Computed values

Compound  Symmetry  Functional  E<sub>form</sub> [eV per atom]
Ca3In2Ge4  C2/m  PET-OMAD-S (machine-learned potential)  -0.46
La2SnN2Se2  I4/mmm  HSE  -1.33